Crystal; Theory; Remark; ΔE of dissociation at 0 K [eV]
gas-phase dissociation Nb(NtBu)H3⁻ → Nb(NtBu)H2 + H⁻; ωB97M-V//ωB97X-D3(BJ); not checked against measurements; 3.37
the gas-phase dissociation AlH2(OMe)⁺ → AlH2⁺ + OCH3; ωB97M-V//ωB97X-D3(BJ); not checked against measurements; 2.13
Cl⁻ + WF3 dissociation channel of isolated WF3Cl⁻; ωB97M-V//ωB97X-D3(BJ); "not checked against measurements; a ground state's spin is unsure"; 2.69
formation of the RuBr2(CO)⁻ product ion from gas-phase RuBr2(CO)2⁻ by CO loss; ωB97M-V//ωB97X-D3(BJ); not checked against measurements; 1.50
gas-phase dissociation BCl2(AsH3)⁻ → BCl(AsH3)⁻ (rearranged) + Cl; ωB97M-V//ωB97X-D3(BJ); not checked against measurements; 1.97
gas-phase dissociation MoCl(OMe)⁺ → MoCl + OCH3⁺ (rearranged); ωB97M-V//ωB97X-D3(BJ); not checked against measurements; 3.23
I⁻ + SiHCl dissociation channel of isolated SiHClI⁻; ωB97M-V//ωB97X-D3(BJ); not checked against measurements; 1.46
gas-phase dissociation SiCl4(NHMe2)⁺ (in loosely held pieces) → SiCl4⁺ + HNMe2; ωB97M-V//ωB97X-D3(BJ); not checked against measurements; 3.54
gas-phase dissociation SnCl2(SMe2)⁻ (in loosely held pieces) → SnCl2⁻ + Me2S; ωB97M-V//ωB97X-D3(BJ); not checked against measurements; 0.35
the gas-phase dissociation SiI(NMe2)3⁺ → SiI(NMe2)2 + NMe2⁺; ωB97M-V//ωB97X-D3(BJ); "not checked against measurements; a ground state's spin is unsure; the ion is taken intact, though it has a lower isomer"; 5.31
gas-phase dissociation AlBr3(PMe3)⁻ → AlBr2(PMe3) + Br⁻; ωB97M-V//ωB97X-D3(BJ); not checked against measurements; 1.47
OH⁻ + WO2(OH) fragmentation channel of gas-phase WO2(OH)2⁻; ωB97M-V//ωB97X-D3(BJ); not checked against measurements; 4.50